Computed values

At the ωB97X-D3(BJ) level, gaseous TiCl4(CO)⁺ (doublet, cation of: carbonyltetrachlorotitanium) shows a highest Hirshfeld-partitioned spin population at a single Cl center of 0.50 and a Hirshfeld spin population on the carbonyl ligand of 0.00.
At the harmonic transition-state theory on r²SCAN+rVV10//rev-vdW-DF2 level, the reaction Ti(N(CH3)2)2(CH3)Cl* + H* → Ti(N(CH3)2)2Cl* + CH4* on Al-terminated Al3Ti(110) (remark: the same calculation in rev-vdW-DF2 missed its lab check on barriers) shows a log10(kf/s⁻¹) at 200 °C, per site at unit coverages of 5.0, a log10(kf/s⁻¹) at 300 °C, per site at unit coverages of 6.5, a log10(kf/s⁻¹) at 400 °C, per site at unit coverages of 7.6 and a lg(k_rev/s⁻¹) at 300 °C, site-normalised, unit coverages of -2.3.